Simulation summary

crystal & case & functional & remark & E$_{ads}$ before reaction (negative = bound) [eV] & reaction energy relative to the separated reactants [eV] & reaction energy ΔE, separated reactants → product, at the most favorable site found [eV] \\
\hline
adsorbate-free monoclinic HfO$_{2}$(-111) & reaction Ti(OiPr)4 → Ti(OiPr)3* + OiPr* (dissociative adsorption), 1.31 nm² surface cell & r2SCAN+rVV10 & not checked against measurements & -4.03 & -3.95 & -4.00 \\